Calculated properties

compound  space group  theory  direct absorption onset at α = 1 μm⁻¹ [eV]  computed optical absorption onset relative to Eg [eV]  direct absorption onset at α = 10 μm⁻¹ [eV]  α at 589 nm (direct transitions only) [per μm]  ideal solar cell efficiency for a 0.5 μm thick absorber with direct absorption only [%]
CaMgNbO4F  C2/c  r²SCAN shifted to the HSE06 gap  6.60  0.25  6.79  0.00  0.0
PaON  Pnma  r²SCAN shifted to the HSE06 gap  3.43  0.25  3.63  0.00  1.5